Computed values

Task: estimate the DFT (LDA) result for rhombohedral FePbF6 in R-3 (remark: doubtful: it includes the strain energy of another functional's geometry).
Answer: ΔEf -2.25 eV/atom

Task: estimate the RPA@r2SCAN result for NaCdPO4 in I-4.
Answer: ΔEf -2.16 eV/atom

Task: estimate the DFT-PBEsol result for La2Pt in I4/mcm.
Answer: ΔEf -0.70 eV/atom

Q: What does DFT-r2SCAN give for Ge6SiC in P3m1?
A: The ΔEf is 0.33 eV/atom.

Q: What does DFT-PBEsol give for rhombohedral Rb4MgP2 in R-3m?
A: The ΔEf is -0.30 eV/atom.

Task: estimate the MACE-MPA-0 (machine-learned potential) result for Nb2CrFe in Fm-3m.
Answer: ΔEf -0.01 eV/atom

Task: estimate the SCAN result for monoclinic ordered In0.75Al0.25Sb0.75As0.25 in Cm (remark: doubtful: it includes the strain energy of another functional's geometry).
Answer: ΔEf -0.23 eV/atom

Task: estimate the MACE-MPA-0 (machine-learned potential) result for rhombohedral ordered Cs0.5K1.5Pb2O3 in R3.
Answer: ΔEf -1.37 eV/atom